Q: What does r2SCAN+rVV10 give for Mo3SeS3 (R-3)?
A: The V/N is 19 Å³ per atom.

Task: estimate the GGA-PBE result for NiCoTe2 (P-3m1).
Answer: V/N 18 Å³ per atom